Simulation summary

At the HSE06+D3 level, a two-dimensional (2D) nanosheet of ordered SnS<sub>0.4</sub>Se<sub>1.6</sub> (C2/m) (2-layer-thick film) shows a calculated smallest valence-to-conduction band gap at the same k-point of 1.602 eV.